DFT results

Task: estimate the DFT (r2SCAN) result for Y10IrAl3 (space group P63/mmc).
Answer: Y–Ir nearest-neighbor distance 2.79 Å and Y–Al nearest-neighbor distance 3.06 Å

Task: estimate the DFT (r2SCAN) result for Cr2NiPt9 (space group P4/mmm).
Answer: Ni–Pt nearest-neighbor distance 2.73 Å, d_NN(Pt–Pt) 2.73 Å and Cr–Pt nearest-neighbor distance 2.74 Å

Task: estimate the r2SCAN+rVV10 result for K2HoErTe4 (space group P2/m).
Answer: Er–Te nearest-neighbor distance 3.07 Å, Ho–Te nearest-neighbor distance 3.07 Å and K–Te nearest-neighbor distance 3.47 Å

Task: estimate the r2SCAN+rVV10 result for H6 O1 Si2 (space group P2₁2₁2₁).
Answer: H–Si nearest-neighbor distance 1.48 Å and Si–O nearest-neighbor distance 1.64 Å

Q: What does DFT (r2SCAN) give for Cr1 Fe4 Rh5 (space group P4/mmm)?
A: The Fe–Rh nearest-neighbor distance is 2.57 Å and the Cr–Rh nearest-neighbor distance is 2.63 Å.

Task: estimate the DFT (r2SCAN) result for Dy1 O2 Pm1 Se1 (space group P2₁/m).
Answer: Dy–O nearest-neighbor distance 2.20 Å, Pm–O nearest-neighbor distance 2.29 Å and Dy–Se nearest-neighbor distance 2.97 Å

Q: What does DFT (r2SCAN) give for B2 Ba1 Cu1 O5 (space group C2)?
A: The B–O nearest-neighbor distance is 1.35 Å, the Cu–O nearest-neighbor distance is 1.92 Å and the Ba–O nearest-neighbor distance is 2.70 Å.

Q: What does DFT (r2SCAN) give for MgIr3B (space group P-62m)?
A: The Ir–B nearest-neighbor distance is 2.15 Å and the d_NN(Mg–Mg) is 2.83 Å.

Task: estimate the DFT (r2SCAN) result for Ag3 Cs4 F12 Sr1 (space group Im3̄m).
Answer: Ag–F nearest-neighbor distance 2.15 Å, Sr–F nearest-neighbor distance 2.36 Å and Cs–F nearest-neighbor distance 3.19 Å

Task: estimate the r2SCAN+rVV10 result for C₈H₈Cl₂CoN₄S₂ (space group C2/c).
Answer: N–H nearest-neighbor distance 1.04 Å, C–H nearest-neighbor distance 1.08 Å, C–N nearest-neighbor distance 1.33 Å, C–S nearest-neighbor distance 1.67 Å, Co–N nearest-neighbor distance 2.00 Å and H–Cl nearest-neighbor distance 2.08 Å

Q: What does r2SCAN+rVV10 give for Au1 Bi1 La1 (space group P6₃/mmc)?
A: The d_NN(Au–Au) is 2.88 Å, the Au–Bi nearest-neighbor distance is 2.92 Å, the La–Au nearest-neighbor distance is 3.10 Å and the La–Bi nearest-neighbor distance is 3.33 Å.

Task: estimate the DFT (r2SCAN) result for Ag1 Dy1 F6 Fr2 (space group Fm3̄m).
Answer: Dy–F nearest-neighbor distance 2.17 Å, Ag–F nearest-neighbor distance 2.47 Å and Fr–F nearest-neighbor distance 3.29 Å